First-principles data

formula; case; theory; remark; result
Cl added to a regular As-As bond near the interface of Al2O3 on the As-terminated (001) face of In0.5Ga0.5As; 1.2 Å below the upper Al2O3/As-terminated In0.5Ga0.5As(001) interface (interface 1), in the In0.5Ga0.5As; HISS; "one site in one model; the passivant doesn't stay bonded at the defect; includes a wider rearrangement of the stack; not checked against measurements"; "passivation reaction energy (negative if exothermic) exchanging atoms with Cl2 molecules (Fermi level at mid-gap of In0.5Ga0.5As) -1.96 eV; passivation reaction energy (negative if exothermic) from HCl, releasing 1/2 H2 (Fermi level at mid-gap of In0.5Ga0.5As) -0.94 eV"
Cl added to a threefold-coordinated C atom (bonded to three Si) near the 4H-SiC(0001)–Al2O3 interface; depth 1.1 Å in the 4H-SiC, Al2O3 on C-face (000-1), interface 2; HISS; "one site in one model; the site was built around H, so may be tight; a lower structure may be missing; the passivant doesn't stay bonded at the defect; the defect moves or rebonds away from this site; its depth differs with its charge; not checked against measurements"; "passivation reaction energy (negative if exothermic) exchanging atoms with Cl2 molecules (Fermi level at mid-gap of 4H-SiC) -0.11 eV; passivation reaction energy (negative if exothermic) from HCl, releasing 1/2 H2 (Fermi level at mid-gap of 4H-SiC) 0.91 eV"
oxygen-vacancy–chlorine complex near the interface of Al2O3-capped Al0.25Ga0.75N(0001); 0.8 Å into amorphous Al2O3 from interface 1 (Ga face, (0001), of Al0.25Ga0.75N); r²SCAN; "one site in one model; a nearby site is lower; a lower state of another sort isn't counted; a lower structure may be missing; not checked against measurements"; "passivation reaction energy (negative if exothermic) exchanging atoms with Cl2 molecules (Fermi level at mid-gap of Al0.25Ga0.75N) -1.38 eV; passivation reaction energy (negative if exothermic) from HCl, releasing 1/2 H2 (Fermi level at mid-gap of Al0.25Ga0.75N) -0.41 eV"
V_O–Cl pair near the monoclinic HfO2(001)/amorphous SiO2 heterointerface; d = 0.2 Å from interface 1 into m-HfO2; HISS; "one site in one model; the defect moves or rebonds away from this site; includes a wider rearrangement of the stack; its depth differs with its charge; not checked against measurements"; "passivation reaction energy (negative if exothermic) exchanging atoms with Cl2 molecules (Fermi level at mid-gap of monoclinic HfO2) 0.22 eV; passivation reaction energy (negative if exothermic) from HCl, releasing 1/2 H2 (Fermi level at mid-gap of monoclinic HfO2) 1.24 eV"
O vacancy with added Cl near the interface of nitrided SiO2 on the polar faces of 4H-SiC; 0.9 Å from interface 1 on the nitrided amorphous SiO2 side, Si face (0001) of 4H-SiC; HISS; "one site in one model; not checked against measurements"; "passivation reaction energy (negative if exothermic) exchanging atoms with Cl2 molecules (Fermi level at mid-gap of 4H-SiC) -2.02 eV; passivation reaction energy (negative if exothermic) from HCl, releasing 1/2 H2 (Fermi level at mid-gap of 4H-SiC) -1.00 eV"
dangling bond on a Ga atom bonded to three N, with Cl added, near the interface of SiO2 on the polar orientations of GaN; d = 0.6 Å into GaN, interface 1: Ga-polar GaN(0001)/SiO2; r²SCAN; "one site in one model; the site was built around H, so may be tight; a lower structure may be missing; the passivant doesn't stay bonded at the defect; the defect moves or rebonds away from this site; not checked against measurements"; "passivation reaction energy (negative if exothermic) exchanging atoms with Cl2 molecules (Fermi level at mid-gap of GaN) -1.56 eV; passivation reaction energy (negative if exothermic) from HCl, releasing 1/2 H2 (Fermi level at mid-gap of GaN) -0.60 eV"